Calculated properties

Compound  Symmetry  Functional  Static relative permittivity
Rb2K2SrCa3Sb4  Fmm2  DFT-PBEsol  13.5
Ac2SeSCl2  P-4m2  DFT-r2SCAN  12.3